Calculated properties

When InP (cubic, F-43m) is measured, the electron affinity is 4.38 eV. We ran HSE06 on the (10-10) facet of wurtzite indium monophosphide (14.4 Å thick layer) and found that its CBM depth below vacuum is 3.80 eV.
We ran PET-OMat-S (machine-learned potential) on a zirconium substitutional on niobium in Nb2CP MAX phase (1/16 substitution) and found that its substitution energy is -0.81 eV.
We ran Tersoff (force field) on CSi2 in Imm2 and found that its mean atomic volume is 12.6 A^3/atom.
We ran PET-OMat-S (machine-learned potential) on Al6PAs2Sb3 in Pm and found that its E_f is -0.31 eV atom⁻¹.
When a sheet of NbS2 in P63/mmc (2 layers) is calculated with LDA, the density of states within about 0.2 eV of the Fermi energy is 0.827 states/eV per atom.
When the (010) facet of Pd2Ag3LiH4 in Amm2 (4.6 Å thick layer) is calculated with r2SCAN, the E_vac − EF is 4.51 eV.
We ran SevenNet-l3i5 (machine-learned potential) on a neutral Ga vacancy (site 3 of 3) in a sheet of AlGa5Se6 (36-atom cell, from the pure elements) and found that its defect formation enthalpy ΔHf is 1.96 eV.
When a (110) surface slab of CdScMgSr (thickness ~8 Å, Ba replacing the outermost Sr atoms) is calculated with PBEsol, the E_vac − EF is 2.88 eV.